W₃Si₂Ge₄ in C2
functional: LDA
remark: doubtful: it includes the strain energy of another functional's geometry
mixing enthalpy with respect to P6222 WSi₂ and P6222 WGe₂: 23.06 meV/atom

W3SiGe5 in C2
functional: SG4
mixing enthalpy with respect to P6222 WSi₂ and P6222 WGe₂: 14.51 meV/atom